HSE predicts that an O vacancy with added H and OH near the interface of SiO2 on the polar faces of 4H-SiC (in a-SiO2 0.7 Å from interface 2, the C-face 4H-SiC(000-1)/a-SiO2 interface) (remark: one site in one model; a lower structure may be missing; its depth differs with its charge; not checked against measurements) has a passivation reaction energy (negative if exothermic) exchanging atoms with H2 molecules and O2 molecules (Fermi level at mid-gap of 4H-SiC) of -5.38 eV and a passivation reaction energy (negative if exothermic) from H2O (Fermi level at mid-gap of 4H-SiC) of -2.77 eV. RPBE//r²SCAN+rVV10 gives the reaction O-H* + SnBr4 → O-SnBr3* + HBr (first ligand exchange) on hydroxylated cubic bixbyite In2O3(111) with 3.4 bridging OH groups per nm² (cell cross-section 1.78 nm² parallel to the surface) (remark: r2SCAN+rVV10 missed its lab check on barriers; a lower path may exist; the saddle may be that of another motion) an activation barrier (from an intermediate) of 1.46 eV, a transition-state energy (relative to the separated reactants) of 1.08 eV, a reverse barrier (from an intermediate) of 0.42 eV and an overall barrier (largest rise from any state to a later one, desorption included) of 1.52 eV. rev-vdW-DF2 gives Rh(CH2CHCH2)(CO)2 adsorbed on Si-terminated RhSi(011) (MnP type, axes b < a < c) carrying 12.6 preadsorbed Si per nm² (1.58 nm² of surface per periodic cell) (remark: this method missed its lab check on clean surfaces; an adsorbed state may be short-lived; the search may have missed a lower arrangement of the layer) an adsorption energy (negative if bound) of -1.91 eV and a change in adsorption energy from the clean surface (positive if weaker) of 0.91 eV. HSE06 on r²SCAN geometries predicts that a Zn atom (with a share of the trapped electrons; neighbours O at 1.98, 1.99 and 2.04 Å; nearest metal In at 2.57 Å; 1.54 Å from the defect) at an O vacancy (charge 0; the missing O was bonded to 2 In and 2 Zn; nearest metals Zn at 1.5 Å, In at 1.9 Å, In at 2.3 Å, Zn at 2.3 Å and Zn at 3.5 Å) in amorphous In-Ga-Zn oxide (In:Ga:Zn = 3:1:1) (remark: such values missed their lab check; a learned potential made the glass; it may ionize in a larger cell) has a quadrupole coupling C_Q of ⁶⁷Zn of -11.2 MHz and a field-gradient asymmetry η of 0.67. RPBE on r²SCAN geometries predicts that K migration by the vacancy mechanism in ScAl (space group Pm-3m) (on Sc's site, paired with a vacancy of Sc) (remark: not checked against measurements; may not be converged with the cell's size) has a solute-vacancy binding energy (positive if they attract) of 0.19 eV. PBE0-D3(BJ)//ωB97X-D3(BJ) gives the gas-phase reaction Pt(NH2)2F4 + NH3 → Pt(NH2)3F3 + HF (remark: the same calculation in ωB97M-V missed its lab check on activation energies; spin-contaminated; a species has a lower, rearranged form; part of the path wasn't followed, so the barrier may be higher) an activation enthalpy at 298 K (from separated reactants, singlet path) of 65.8 kJ/mol. r²SCAN on r²SCAN+rVV10 geometries gives an O atom (in H5O3Si2; bonded to O and Si; accepting an H bond from O) of the adsorbed product of the step O-SiH2(SiH3)* + O3 → O-SiH(SiH3)(OOOH)* (earlier: Si3H8 binds at O-H and loses SiH3 as SiH4) on low-cristobalite SiO2 (101) facet terminated by single silanols at 4.9/nm² (surface coverage 0.61 nm⁻²) (remark: the product may have lower forms; less sure, as electrons probably drifted into a level that the hole pulls down) a Bader charge of O (with the core hole, counting its charge) of -0.50 e and an adsorbate's gain of Bader electrons with the core hole (which overstates the charge transfer) of 0.11. PBEsol ΔSCF on r²SCAN+rVV10 geometries gives an F atom (in F5Ta; bonded to Ta; F-Ta 1.87 Å; one of 3 alike) of reacted TaF5 (turned into ClF5Ta (with Cl from the slab, on Si)) on Si(100)-(2×1), with one Cl on each dimer atom (coverage 0.85 per nm²) (remark: its lab check passed, but had no case like this; other products may be lower) a core-level F 1s binding energy (from the vacuum level of the adsorbate-free surface, calibrated to one measured line) of 690.64 eV. r²SCAN+rVV10 predicts that the reaction La-O + HBr → La-Br + H-O of one molecule with one La-O bond in amorphous La2Si2O7 (lowest found in a search over such bonds) (remark: this method missed its lab check on reaction energies; a learned potential made the glass; the search is unsure in glasses with a metal; the attacked bond doesn't fully break) has a reaction energy (from the free gas and the empty glass, negative if favourable) of -1.97 eV. PBEsol ΔSCF on r²SCAN geometries gives S on O's site next to Sc on Hf's site in monoclinic HfO2 (space group P21/c) (charge -1, on the O site with 3 Hf at 2.04 to 2.14 Å, atom: Sc with 6 O at 2.04 to 2.58 Å and 1 S at 2.35 Å, part of the defect) (remark: such values missed their lab check, which had only other elements) a core-level Sc 2p binding-energy shift (relative to Sc on Hf's site at charge -1) of -0.48 eV. LAK on r²SCAN geometries predicts that an O atom (bonded to 2 Ga and 1 Zn; 3.64 Å from the defect) at an O vacancy holding two H (charge 0; as two H on metals; the missing O was bonded to 2 Ga and 1 Zn; nearest metals Ga at 1.7 Å, Zn at 1.8 Å, Ga at 2.1 Å, Ga at 3.0 Å and Ga at 3.3 Å) in amorphous Ga-Zn oxide (Ga:Zn = 2:1) (remark: such values missed their lab check; a learned potential made the glass) has a quadrupole coupling C_Q of ¹⁷O of 4.70 MHz. ωB97M-V/SMD//B3LYP-D4 with 12 explicit outer waters and a learned potential's vibrations gives the aqueous conversion of [Ba(C2H4NO2)(H2O)8]⁺ (capped square antiprismatic, singlet, ligand bound by 1 carboxyl O) to [Ba(C2H4NO2)(H2O)6]⁺ (capped trigonal prismatic, singlet, ligand bound by 1 carboxyl O) (balanced by liquid water; ligand, in any protonation state: glycinate) (remark: not checked against measurements; unsure by about 10 kJ/mol) a standard Gibbs energy change at 25 °C of 38.0 kJ/mol. TASK on r²SCAN+rVV10 geometries predicts that a short-circuited RuO2(100)/Hf0.5Zr0.5O2(001)/RuO2(100) capacitor with a polar Pca2_1 film and O-terminated electrodes (8 cation planes thick, ordered alloy, rutile RuO2 strained to fit the film, abrupt single-domain model, polarization counted from cubic fluorite, with 1/2 H added for each outermost cation at its top interface, polarized away from the top interface) (remark: not checked against measurements; sensitive to spin; sensitive to spin in the reference capacitor; the reference film became distorted at an interface) has a shift of the top interface's electron barrier from the stoichiometric interface's of -0.66 eV. r²SCAN gives the recoil ejection of ZnF from the surface of fluorinated wurtzite ZnO(0001), with 5.6 bridging F per nm² (kick along the outward normal to the group ZnF as a whole with ligands that it shared with its neighbours, which has 3 Zn-O, 1 Zn-F and 2 F-Zn bonds to the surface and whose Zn lies 1.10 Å below the highest atom, 1.08 nm² cell at 0 K) (remark: on a coarse k-mesh that may miss the band edges) a calculated band gap of the slab (before the kick) of 1.64 eV. ωB97M-V/SMD//B3LYP-D4 gives HF-induced Si–Si bond breaking in the water-solvated silicon model cluster SiH3-SiH3 (+1 explicit H2O, [etchant] = 1 M, direct attack, no adduct formed) (remark: this method missed its lab check; a structure keeps a stray imaginary mode) a Gibbs energy of the transition state relative to the separated reactants (Si-F forms, Si-Si breaks and 2 H transfers, 25 °C) of 146.4 kJ/mol. HSE06 ΔSCF predicts that an O atom (bonded to 1 Si at 1.63 Å and 1 Hf at 1.91 Å with an angle of 163°; 5.1 Å from the defect's centre; at the SiO2/HfO2 interface nearest the channel's lower face) at interstitial H (charge -1; 0.6 Å into the amorphous SiO2 from the SiO2/HfO2 interface nearest the channel's lower face) in a stack of HfO2/SiO2 on Si(110) (remark: atoms' shifts narrowly missed their lab check; one small model of the interface) has a core-level O 1s binding-energy shift (relative to the mean line inside the amorphous SiO2 on the channel's upper face without the defect) of -0.84 eV. r²SCAN-D4/SMD//B3LYP-D4 gives the aqueous oxidation of the Si-Si bond of Si(OH)3-SiH2CH3 (a cluster model of carbon-doped silicon) by HO2⁻ (3 further explicit waters, etchant at 1 mol/L, multistep oxidation) (remark: this method missed its lab check) a Gibbs energy barrier at 25 °C (largest rise from the reactants or any minimum reached first) of 40.6 kJ/mol and a log10 of the Eyring rate per bond in s⁻¹ (25 °C, 1 mol/L of etchant) of 5.7. optB88-vdW//rev-vdW-DF2 gives the reaction Si3H8* → SiH3SiHSiH3* + H* on Si-terminated IrSi(011) (axes b < a < c) precovered with 7.6 Si per nm² (1.57 nm² cell) (remark: the same calculation in rev-vdW-DF2 missed its lab check on clean surfaces' barriers; it binds differently on the clean surface; the clean surface's value is doubtful) an energy of the transition state less that on the clean surface, both relative to the gas of 0.12 eV. HSE06 on r²SCAN+rVV10 geometries gives polar orthorhombic (Pca21) HfO2 with La on 12.5% of the cation sites and compensating vacancies on 3.12% of the O sites (coherent with the (111) plane of the polar phase at +2% biaxial strain, in its own most stable orientation, one SQS supercell (Hf28La4O62)) (remark: not checked against measurements; the best-oriented polar phase is strongly distorted) an energy relative to the monoclinic film of -12.5 meV per formula unit. RPBE//rev-vdW-DF2 predicts that the reaction SiH3Cl* → SiH2Cl* + H* on Si-terminated Mo3Si(110) precovered with 8.9 Si per nm² (1.35 nm² cell) (remark: it binds differently on the clean surface) has an energy of the transition state less that on the clean surface, both relative to the gas of 1.33 eV. r²SCAN predicts that substitutional N on the O site in amorphous Ga-Zn-O (Ga:Zn = 1:1) (on a threefold-coordinated O site with Ga (1.86, 1.87 Å) and Zn (1.93 Å) neighbors in the pristine host) (remark: a learned potential made the glass; not checked against measurements, and a related check on crystals missed; a single hole may be bound too weakly; one site in one model; the holes would rather be in the valence band) has a transition level below conduction band (+1/0) of 2.01 eV and a transition level above valence band (+1/0) of -0.12 eV. r²SCAN gives Ta at the Σ9 (111)/(-1-15)[1-10] asymmetric tilt grain boundary in fcc Cu (one solute atom per 1.00 nm²) (remark: only its sign was checked against measurements) a Rice-Wang change in the work of separation per solute atom (negative if embrittling) (solute at its most stable site on either fracture surface) of 0.26 eV and a change in the work of separation per area (solute at its most stable site on either fracture surface) of 0.04 J/m². harmonic transition-state theory on r²SCAN+rVV10//rev-vdW-DF2 predicts that the reaction Rh(C2H4)2(Cp)* + O* → Rh(C2H4)2* + cyclo[CH(O)CHCHCHCH]* on Rh(100) (remark: the same calculation in rev-vdW-DF2 missed its lab check on barriers; the saddle is only one stage's, and another may be higher; DFT didn't follow the whole path) has a log10 of the backward rate constant in s⁻¹ (300 °C, per site at unit coverages) of -2.4. harmonic transition-state theory on r²SCAN+rVV10//rev-vdW-DF2 predicts that H abstraction from N2H4* to give NH2NH* and H* on Ru(10-15) bearing 1.8 PhEt per nm² (1.69 nm² cell, PhEt: ethylbenzene) (remark: the same calculation in rev-vdW-DF2 missed its lab check on clean surfaces' barriers) has a log10 of the forward rate constant in s⁻¹ (200 °C) of 8.0, a log10 of the forward rate constant in s⁻¹ (300 °C) of 8.9, a log10 of the forward rate constant in s⁻¹ (400 °C) of 9.6 and a log10 of the backward rate constant in s⁻¹ (300 °C, per site at unit coverages) of -0.2. DD-r²SCAN gives a complex of hafnium substituting for aluminum and lanthanum substituting for aluminum in corundum (aluminium oxide) (charge-state-specific ground-state geometry) (remark: the supercell may bias an open shell's anisotropy; not checked against measurements) a lowest principal value of the elastic dipole (positive if it expands the crystal) (charge 0) of 34.2 eV, a middle principal value of the elastic dipole (positive if it expands the crystal) (charge 0) of 62.0 eV and a highest principal value of the elastic dipole (positive if it expands the crystal) (charge 0) of 62.0 eV. rev-vdW-DF2 on r²SCAN+rVV10 geometries predicts that the reaction Si-O + CH3OH → Si-OCH3 + H-O of one molecule with one Si-O bond in a-SiO2 with OH:Si = 1:6 (Si36O75H6 cell) (breaking one 1.63 Å bond, chosen for its low saddle-point energy, between an attacked Si with 4 O ligands and a leaving O linking 2 Si at an angle of 138°) (remark: the same calculation in r2SCAN+rVV10 missed its lab check on reaction energies; the glass is a bond-switching model) has a reaction energy (from the free gas and the empty glass, negative if favourable) of -0.19 eV. r²SCAN on HSE06 geometries gives a complex of scandium substituting for aluminum and an aluminum-site vacancy in aluminum nitride (AlN) (charge -1, spin 1, about Cs symmetry, nucleus: N with 2 Al at 1.79 Å and 1 Sc at 1.96 Å, 3.29 Å from the atom with the most spin) (remark: in a test radical the isotropic part was over 25% off the all-electron value) an isotropic ¹⁴N hyperfine coupling a of 7.72 MHz and an axial ¹⁴N hyperfine coupling b (A∥ = a + 2b) of 3.84 MHz. DD-RSH-CAM gives Rh on Zr's site in HfZrO4 (space group P-1) (an ordered alloy) (remark: this charge state isn't settled) a distance from the Rh atom to its nearest neighbour, O (charge -3) of 2.00 Å, a displacement of the Rh atom from the lattice site (charge -3) of 0.89 Å, a distance from the Rh atom to its nearest neighbour, O (charge -5) of 1.94 Å and a displacement of the Rh atom from the lattice site (charge -5) of 1.34 Å. r²SCAN gives a Ge dangling bond (backed by two Si and one Ge) near the interface of SiO2 on relaxed Si0.5Ge0.5(001) (0.9 Å into the Si0.5Ge0.5 from interface 1, total charge 0, reaction: Ge• + NH3 → Ge-NH2 + H) (remark: one path at one site in one model; the bonds that change differ from those named; the released atom ends up bonded, not free; not checked against measurements) an energy of the transition state relative to the neutral dangling bond alone and NH3 in the gas of 0.84 eV and an energy of the final state relative to the neutral dangling bond alone and NH3 in the gas of 0.75 eV. r²SCAN+rVV10 predicts that the reaction Ga-O + H2 → Ga-H + H-O of one molecule with one Ga-O bond in Ga2O3 glass (pre-reaction complex at one 1.79 Å bond chosen for a low-energy transition state, attacked Ga bonded to 4 O, leaving O bonded to 2 Ga, Ga–O–Ga angle 103°) (remark: a learned potential made the glass; other bonds change too) has a distance from the attacked Ga to the leaving O of 2.07 Å, a distance from the attacked Ga to the molecule's attacking H of 2.81 Å, a distance from the molecule's attacking H to the transferred H of 0.75 Å and a distance from the leaving O to the transferred H of 2.79 Å. r²SCAN on HSE06 geometries predicts that a complex of titanium substituting for hafnium and yttrium substituting for hafnium in hafnium orthosilicate (HfSiO4) (space group I41/amd, tetragonal) (charge 0, spin 1/2, about C1 symmetry, nucleus: O with 1 Si at 1.62 Å and 2 Hf at 2.20 to 2.26 Å, 4.53 Å from the atom with the most spin) has a quadrupole coupling eQVzz/h of ¹⁷O of 3.45 MHz and a net spin on the atom (in its Voronoi cell) of 0.030 electrons. r²SCAN+rVV10 gives the reaction 1/2 Cl2(g) → Cl(surface) on rearranged bare β-Si3N4(0001) after chlorine adsorption to a coverage of 4.0 nm⁻² (simulation cell with a 1.50 nm² cross-section parallel to the surface) (remark: not checked against measurements; a rebuilt layer, which a real surface needn't reach; its edge-sharing tetrahedra may be unusually reactive) a mean reaction energy (from zero up to this coverage) of -2.52 eV and a mean reaction energy (from 2.7 per nm² up to this coverage) of -2.86 eV.